Simulation summary

formula  space group  functional  real relative permittivity (n² − k²) at 633 nm  imaginary part of the dielectric constant at a wavelength of 633 nm
LaGe3  Cmcm  r2SCAN  -3.8  14
La$_6$Pd$_{13}$Zn$_4$  Im$\bar{3}$m  r2SCAN  -1.8  17
LaAuAl5  P4/mmm  r2SCAN  0.56  21
Lu$_3$SnC  Pm$\bar{3}$m  r2SCAN  9.5  15
Ta$_4$Nb$_5$W  P4/mmm  r2SCAN  -1.1  15
ZrTiAu$_4$  P4/mmm  r2SCAN  6.7  21
PdPt$_4$Ag  P4/mmm  r2SCAN  -20  20
ScNi$_4$B$_4$  P4$_2$/nmc  r2SCAN  -1.5  23
BaCaGa$_2$Si$_2$  P6$_3$/mmc  r2SCAN  14  9.5
Cu$_2$Au$_8$Ge  Immm  r2SCAN  -14  15
Sc$_5$GaS$_4$  I4/m  r2SCAN  -0.01  13
ReB2-type WB2  P63/mmc  r2SCAN  9.7  29